| Compound | Symmetry | Case | Method | Remark | Total spin moment per cell [μ_B] | Maximum site-projected spin moment [μ_B] |
|---|---|---|---|---|---|---|
| ordered GaSe0.625S0.375 | P3m1, trigonal | Si at the Ga position (site 3 of 8), doped with 4.17% silicon | rev-vdW-DF2 | doubtful | 0.103 | 0.003 |